Computed values

At the r2SCAN+rVV10 level, Cs2ZrI6 (space group Fm-3m) shows a D_calc of 4.76 g cm⁻³ and a cohesive energy Ec of 3.28 eV per atom.
At the rev-vdW-DF2 level, IrSeI (space group C2/m) shows a D_calc of 8.79 g cm⁻³.
At the DFT-r2SCAN level, Mn3Fe2Ga2 (space group #139) shows a D_calc of 7.39 g cm⁻³, a cohesive energy Ec of 3.60 eV per atom and a density of states at the Fermi energy of 0.441 per eV per atom.
According to r2SCAN+rVV10, Cs4PdTe2 (space group #166) has a D_calc of 4.44 g cm⁻³, an energy relative to competing phases of 85 meV/atom and a cohesive energy Ec of 2.79 eV per atom.
According to r2SCAN+U, Li4Ti3O8 (space group #22) has a D_calc of 3.52 g cm⁻³ and an energy relative to competing phases of 47 meV/atom.
At the DFT-r2SCAN level, TiNbIr3Zn (space group P4/nmm) shows a D_calc of 14.75 g cm⁻³, an energy relative to competing phases of 6 meV/atom, a cohesive energy Ec of 6.38 eV per atom and a density of states at the Fermi energy of 0.42 per eV per atom.
According to r2SCAN+U, Ruddlesden–Popper Sr3V2O7 (space group #139) has a D_calc of 5.24 g cm⁻³ and an energy relative to competing phases of 4 meV/atom.
According to DFT-r2SCAN, KNiO3 (space group #194) has a D_calc of 3.54 g cm⁻³, a cohesive energy Ec of 3.80 eV per atom and a density of states at the Fermi energy of 0.67 per eV per atom.
At the r2SCAN+rVV10 level, PaOF3 (space group #8) shows a D_calc of 7.68 g cm⁻³ and a cohesive energy Ec of 6.49 eV per atom.
At the r2SCAN+rVV10 level, NaRu4P4 (space group #129) shows a D_calc of 6.26 g cm⁻³, an energy relative to competing phases of 61 meV/atom, a cohesive energy Ec of 5.28 eV per atom and a density of states at the Fermi energy of 0.37 per eV per atom.
At the DFT-r2SCAN level, Pb4MnTe5 (space group #166) shows a D_calc of 7.70 g cm⁻³, an energy relative to competing phases of 40 meV/atom and a cohesive energy Ec of 3.07 eV per atom.
According to DFT-PBE, GeSi2O6 (space group I212121) has a D_calc of 2.63 g cm⁻³ and a cohesive energy Ec of 5.89 eV per atom.
At the DFT-PBE level, CsAu2Al2 (space group #139) shows a D_calc of 6.36 g cm⁻³, an energy relative to competing phases of 96 meV/atom, a cohesive energy Ec of 3.03 eV per atom and a density of states at the Fermi energy of 0.57 per eV per atom.
At the DFT-r2SCAN level, SrMgSi (space group P4/nmm) shows a D_calc of 3.00 g cm⁻³, an energy relative to competing phases of -92 meV/atom, a cohesive energy Ec of 3.20 eV per atom and a density of states at the Fermi energy of 0.03 per eV per atom.
According to DFT-r2SCAN, Co6BeP4 (space group #187) has a D_calc of 6.62 g cm⁻³, an energy relative to competing phases of -8 meV/atom, a cohesive energy Ec of 4.62 eV per atom and a density of states at the Fermi energy of 0.38 per eV per atom.
At the DFT-PBE level, AlBF6 (space group #225) shows a D_calc of 3.09 g cm⁻³, an energy relative to competing phases of 459 meV/atom and a cohesive energy Ec of 4.79 eV per atom.
At the DFT-r2SCAN level, ScTaC2 (space group #166) shows a D_calc of 8.87 g cm⁻³, an energy relative to competing phases of -38 meV/atom, a cohesive energy Ec of 7.63 eV per atom and a density of states at the Fermi energy of 0.12 per eV per atom.
At the DFT-PBE level, Y2Te3 (yttrium(III) telluride) (space group #164) shows a D_calc of 4.90 g cm⁻³, an energy relative to competing phases of 66 meV/atom and a cohesive energy Ec of 4.51 eV per atom.
At the DFT-r2SCAN level, Mn5CoGa2 (space group #38) shows a D_calc of 7.12 g cm⁻³, a cohesive energy Ec of 3.49 eV per atom and a density of states at the Fermi energy of 0.60 per eV per atom.
At the DFT-r2SCAN level, Ta3W6As (space group #129) shows a D_calc of 17.24 g cm⁻³, an energy relative to competing phases of 48 meV/atom, a cohesive energy Ec of 7.61 eV per atom and a density of states at the Fermi energy of 0.27 per eV per atom.
At the r2SCAN+rVV10 level, LiCrO2 (space group R3m) shows a D_calc of 4.37 g cm⁻³, an energy relative to competing phases of 24 meV/atom and a cohesive energy Ec of 5.21 eV per atom.
In the lab, BI3 (P63/m) shows a density of 3.96 g/cm³ (298 K) and a cohesive energy of 2.38 eV per atom (heats of formation). At the r2SCAN+rVV10 level, BI3 (boron triiodide) (space group #176) shows a D_calc of 4.28 g cm⁻³ and a cohesive energy Ec of 2.73 eV per atom.
At the r2SCAN+rVV10 level, RbNaHfTe3 (space group C2/c) shows a D_calc of 5.06 g cm⁻³, an energy relative to competing phases of 46 meV/atom and a cohesive energy Ec of 3.78 eV per atom.
At the r2SCAN+U level, CaMnO3 (calcium manganite) (space group #74) shows a D_calc of 4.61 g cm⁻³.